formula  symmetry  method  result
MoSSe3Ti  P3m1  r2SCAN meta-GGA  average DOS within approximately ±0.2 eV of the Fermi level 0.292 states/eV per atom
NbTi  Imma  r2SCAN meta-GGA  average DOS within approximately ±0.2 eV of the Fermi level 1.508 states/eV per atom; average v_F 3.074 10⁵ m/s; direction-averaged Drude plasma frequency 5.160 eV; direction-averaged ρλ 6.697 10⁻¹⁶ Ω m²